Within PBE0-D3(BJ)/SMD//B3LYP-D4, the aqueous cleavage of the Si-O bond of Si(OH)3-OH by acetic acid (3 further explicit waters, etchant at 1 mol/L, an alternative to the lowest path found, associative path) (remark: this method missed its lab check) is found to have a Gibbs free energy barrier at 25 °C (largest rise from the reactants or any preceding minimum) of 65.7 kJ mol⁻¹.